First-principles data

* La5PAs4 (010) (Immm), 6.1 Å thick: HISS calculated band gap Eg 0.59 eV
* Hf5PtZn4 (P4/mmm): PET-OMat-S (machine-learned potential) (remark: without LO-TO splitting) highest phonon wavenumber at q = 0 (without LO–TO splitting) 165 cm-1